First-principles data

Within r²SCAN+rVV10, a random alloy of GeSe0.5S1.5 (I-42d) is found to have an average Ge–Se bond length of 2.35 Å and an average Ge–S bond length of 2.23 Å.
A randomly substituted solid solution of Ni0.083Cu0.917Nb2O6 (Pbcn, No. 60) was studied in r²SCAN+U, where its average Ni–O bond length equals 2.08 Å and its average Cu–O bond length equals 2.10 Å.
Within r²SCAN+rVV10, a randomly substituted solid solution of Hf0.481Zr0.519Se2 (P-3m1, No. 164) is found to have an average Hf–Se bond length of 2.67 Å and an average Zr–Se bond length of 2.69 Å.
A randomly substituted solid solution of SnS0.625Te0.375 (Pnma, No. 62) was studied in r²SCAN+rVV10, where its average Sn–S bond length equals 2.65 Å and its average Sn–Te bond length equals 2.95 Å.
Within r²SCAN+rVV10, a randomly substituted solid solution of CdSn0.35Ge0.65As2 (I-42d, No. 122) is found to have an average Sn–As bond length of 2.60 Å and an average Ge–As bond length of 2.45 Å.
Within r2SCAN, a randomly substituted solid solution of Ba5Nb2.5Ta1.5O15 (P-3m1, No. 164) is found to have an average Nb–O bond length of 1.96 Å and an average Ta–O bond length of 1.96 Å.
Within r2SCAN, a random alloy of Ni2Hf0.5Ta0.5Al (Fm-3m) is found to have an average Ni–Hf bond length of 2.64 Å and an average Ni–Ta bond length of 2.55 Å.
A randomly substituted solid solution of La1.25Gd0.75O3 (Ia-3, No. 206) was studied in r2SCAN, where its average La–O bond length equals 2.43 Å and its average Gd–O bond length equals 2.35 Å.
Within r2SCAN, a random alloy of Ti3Si0.25As0.75 (P42/n) is found to have an average Ti–Si bond length of 2.60 Å and an average Ti–As bond length of 2.62 Å.
A randomly substituted solid solution of Ni0.75Zn0.25TiO3 (R-3, No. 148) was studied in r²SCAN+U, where its average Ni–O bond length equals 2.08 Å and its average Zn–O bond length equals 2.12 Å.
A randomly substituted solid solution of In1.25Al0.75O3 (R-3c, No. 167) was studied in r2SCAN, where its average In–O bond length equals 2.18 Å and its average Al–O bond length equals 1.99 Å.
A randomly substituted solid solution of Mg2Ge0.886Si0.114 (Fm-3m, No. 225) was studied in r2SCAN, where its average Mg–Ge bond length equals 2.76 Å and its average Mg–Si bond length equals 2.75 Å.
Within r2SCAN, a randomly substituted solid solution of Zr0.975Ge0.025O2 (P21/c, No. 14) is found to have an average Zr–O bond length of 2.16 Å and an average Ge–O bond length of 2.09 Å.
A randomly substituted solid solution of SrCaCuO3 (Immm, No. 71) was studied in r2SCAN, where its average Sr–O bond length equals 2.56 Å and its average Ca–O bond length equals 2.49 Å.
Within r2SCAN, a randomly substituted solid solution of B0.933Cr0.067As (F-43m, No. 216) is found to have an average B–As bond length of 2.08 Å and an average Cr–As bond length of 2.33 Å.
Within r2SCAN, a randomly substituted solid solution of La0.625Y0.375VO4 (I41/amd, No. 141) is found to have an average La–O bond length of 2.50 Å and an average Y–O bond length of 2.40 Å.
A random alloy of CaV0.625Ti0.375O3 (Pnma) was studied in r²SCAN+U, where its average V–O bond length equals 1.93 Å and its average Ti–O bond length equals 1.95 Å.
A randomly substituted solid solution of Ba5Nb3.5Ta0.5O15 (P-3m1, No. 164) was studied in r2SCAN, where its average Nb–O bond length equals 1.96 Å and its average Ta–O bond length equals 1.96 Å.
Within r2SCAN, a randomly substituted solid solution of Sc0.25Gd1.75O3 (Ia-3, No. 206) is found to have an average Sc–O bond length of 2.18 Å and an average Gd–O bond length of 2.32 Å.
Within r²SCAN+U, a randomly substituted solid solution of SrV0.5Ge0.5O3 (Pm-3m, No. 221) is found to have an average V–O bond length of 1.93 Å and an average Ge–O bond length of 1.90 Å.
Within r²SCAN+rVV10, a randomly substituted solid solution of SnS1.259Te0.741 (P-3m1, No. 164) is found to have an average Sn–S bond length of 2.61 Å and an average Sn–Te bond length of 2.90 Å.
A randomly substituted solid solution of Hf0.233Ti0.767S3 (P21/m, No. 11) was studied in r²SCAN+rVV10, where its average Hf–S bond length equals 2.60 Å and its average Ti–S bond length equals 2.53 Å.
Within r²SCAN+rVV10, a random alloy of Bi1.917Eu0.083Te3 (R-3m) is found to have an average Bi–Te bond length of 3.16 Å and an average Eu–Te bond length of 3.19 Å.
A random alloy of Ti2Al0.25Sn0.75C (P63/mmc) was studied in r2SCAN, where its average Ti–Al bond length equals 2.92 Å, its average Ti–Sn bond length equals 2.94 Å, its mean separation between nearest-neighbor aluminum atoms equals 3.05 Å, its average Al–Sn bond length equals 3.10 Å and its mean separation between nearest-neighbor tin atoms equals 3.16 Å.